First-principles data

| formula | symmetry | functional | states at the Fermi level [per eV per atom] |
|---|---|---|---|
| RuSrGe3 | P63/mmc | DFT (r2SCAN) | 0.17 |
| Zn8Au2Cu3 | Cmmm | DFT (r2SCAN) | 0.29 |
| Mn21Si2C6 | R3 | DFT (r2SCAN) | 0.52 |
| In4MgGeSe8 | R3m | r2SCAN+rVV10 | 0.077 |